First-principles data

## LaNiZnSn2 (space group P4/nmm)
DFT (r2SCAN) results
elastic stiffness C44: 12.6 GPa

## ScFe2Al4 (space group I4/mmm, #139)
r2SCAN + SOC results
Sc orbital moment for magnetization along [110]: -0.007 μ_B
Fe orbital moment for magnetization along [110]: 0.053 μ_B
Sc orbital moment for magnetization along [1 −1 0]: -0.005 μ_B
Fe orbital moment for magnetization along [1 −1 0]: 0.049 μ_B

## S36Se27Te19Sb18 glass
DFT (r2SCAN) results
static dielectric constant: 13.400

## amorphous Al0.9Mg0.1O1.45 on GaN
DFT (r2SCAN) results
remark: a learned potential made the glass
density of the insulating layer: 3.007 g/cm³
electronic dielectric constant of the gate insulator: 2.719

## AgMgInSe3 (space group Cm, #8)
GW (G0W0@r2SCAN) results
computed energy gap: 1.6 eV

## SrCaAl (space group C2/m)
DFT (r2SCAN) results
net magnetic moment μ: 0.0 μ_B/atom

## cubic Cu3NbS4(110) on perovskite GdGaO3(001)
r2SCAN+rVV10 results
work of separation: 1.00 J/m^2
dipole-induced potential shift at the interface: 1.89 eV

## CaH2P4O12 (space group P2_1/c, #14), 300 K
DFT (r2SCAN) results
κL: 2.5 W/m-K
phonon thermal conductivity of the isotopically pure crystal: 2.5 W/m-K
lattice thermal conductivity at a grain size of 100 nm: 2.1 W/m-K
phonon thermal diffusivity Dph: 1.4 mm²/s
anharmonic phonon linewidth as a percentage of phonon frequency (weighted by heat capacity): 2.3

## VCo6Si (space group P4/mmm)
r2SCAN + SOC results
magnetic anisotropy constant K: 0.28 MJ/m³
magnetic anisotropy energy (MAE): 0.022 meV per magnetic atom
μ₀H_a: 0.76 T
hardness parameter κ: 0.65
theoretical maximum energy product: 167 kJ/m³

## V4SbSe8 (space group I-4m2, #119)
r2SCAN + SOC results
orbital moment of Sb for c-axis magnetisation: -0.003 μ_B
m_orb(Sb) for M ∥ a: -0.001 μ_B

## monoclinic ZrO2 (space group P21/c), N on O's site next to Sr on Zr's site
hybrid DFT (HSE06) results
remark: N_O–Sr_Zr(+5) may not be converged
net magnetic moment of the defect with charge +5: 0 μ_B

## LaIrAsF (space group P4/nmm, #129), Ir-193 Moessbauer spectrometry
DFT (r2SCAN) results
QS(Ir): -1.31 mm/s
iridium electric field gradient (Vzz): -8.52 ×10²¹ V/m²
asymmetry parameter η of the Ir EFG tensor: 0.00

## Sn3TeSeS (space group P2_1/m, #11)
HSE06 + SOC results
Seebeck coefficient along the maximum-conductivity direction at zero doping and T = 900 K: -7 μV K⁻¹

## Ba6Au2Ga (space group Fmmm, #69)
r2SCAN+rVV10 results
average volume per atom: 42 Å3/atom

## Li2GeO3 (space group Cmc21), interstitial Ge
hybrid DFT (HSE06) results
remark: further charges may be stable
(+2/+4) charge transition level above the VBM: 1.69 eV
(+2/+4) charge transition level below the CBM: 3.98 eV
(0/+2) charge transition level below the CBM: 1.64 eV

## MgHgTe2 (space group R3m)
r2SCAN+rVV10 results
mercury electric field gradient (Vzz): 0.21 ×10²¹ V/m²
asymmetry parameter η of the Hg EFG tensor: 0.00

## RhPd6Ag (space group P4/mmm, #123)
r2SCAN + SOC results
magnetic anisotropy constant K: 1.39 MJ/m³
magnetic anisotropy energy (MAE): 1.0 meV per magnetic atom
μ₀H_a: 9.8 T
hardness parameter κ: 3.72
theoretical maximum energy product: 25 kJ/m³

## Ti3PdPt2 (space group Cmmm, #65)
DFT (r2SCAN) results
palladium electric field gradient (Vzz): -0.49 ×10²¹ V/m²
asymmetry parameter η of the Pd EFG tensor: 0.28
magnitude of the Pd quadrupole coupling constant: 7.87 MHz
highest NQR transition frequency for Pd: 2.33 MHz
platinum electric field gradient (Vzz): -6.09 ×10²¹ V/m²
asymmetry parameter η of the Pt EFG tensor: 0.05

## trigonal Sb2Te(0001) on orthorhombic BaCu2Se2(101)
r2SCAN+rVV10 results
remark: this method failed a lab check: work of separation
work of separation: 0.46 J/m^2

## Cu2MnSnTe2Se2 (space group C2, #5)
r2SCAN+rVV10 results
root mean square displacement (RMSD) of Cu along the crystallographic a axis at 298 K: 0.144 Å
RMS atomic displacement (Cu, b axis, 298 K): 0.139 Å
√⟨u_c²⟩ of Cu at 298 K: 0.138 Å
root mean square displacement (RMSD) of Mn along the crystallographic a axis at 298 K: 0.129 Å
RMS atomic displacement (Mn, b axis, 298 K): 0.126 Å
√⟨u_c²⟩ of Mn at 298 K: 0.126 Å

## K2Al2Sb2O7 (space group P-3m1, #164), 300 K
DFT (r2SCAN) results
κL ∥ a (within one 100 nm grain): 2.7 W/m-K
lattice contribution to the thermal conductivity along b within one grain of size 100 nm: 2.7 W/m-K
phonon thermal conductivity in the c direction inside one 100 nm grain: 1.1 W/m-K

## Mn7FeO10Cl3 (space group Fm-3m, #225)
DFT (r2SCAN) results
mean Fe spin magnetic moment including the spin polarization it induces: 4.64 μ_B

## Fe2Ni8Sn (space group C2/m, #12)
r2SCAN + SOC results
magnetic anisotropy constant K: 0.075 MJ/m³
magnetic anisotropy energy (MAE): 0.0060 meV per magnetic atom
μ₀H_a: 0.20 T
hardness parameter κ: 0.32
theoretical maximum energy product: 119 kJ/m³

## MgIrGa4 (space group Pmma, #51)
DFT (r2SCAN) results
iridium electric field gradient (Vzz): -4.25 ×10²¹ V/m²
asymmetry parameter η of the Ir EFG tensor: 0.39

## V4MoSn (space group P4/mmm, #123)
DFT (r2SCAN) results
Curie–Weiss temperature: -353 K

## AlPO4 (space group I-4, #82)
DFT (r2SCAN) results
ordinary index of refraction no (E ⊥ c): 1.449
refractive index for polarisation parallel to the c-axis: 1.452
experimental value: AlPO4 (berlinite, P3121): refractive index = 1.524 (at 589 nm, in the basal plane), refractive index = 1.529 (at 589 nm, along c)

## Hf3Rh5/Ga2AsSb(110)
DFT (r2SCAN) results
interfacial energy: 0.51 J/m^2

## BaMnGa2Ge (space group P4/mmm, #123)
DFT (r2SCAN) results
fastest spin-wave speed: 130 km s⁻¹

## TaV2Pt (space group P4_2/mmc, #131)
DFT (r2SCAN) results
platinum electric field gradient (Vzz): -7.24 ×10²¹ V/m²
asymmetry parameter η of the Pt EFG tensor: 0.03

## C28H26N4O4 (space group P-1)
r2SCAN+rVV10 shifted to the HSE06 gap results
Abbe number Vd: 11

## SrCaHgP2 (space group Cmc21)
r2SCAN+rVV10 results
mercury electric field gradient (Vzz): 21.2 ×10²¹ V/m²
asymmetry parameter η of the Hg EFG tensor: 0.34
magnitude of the Hg quadrupole coupling constant: 199 MHz
highest NQR transition frequency for Hg: 101 MHz

## Cr2RhB2 (space group Immm, #71)
DFT (r2SCAN) results
lowest magnon propagation speed: 64 km s⁻¹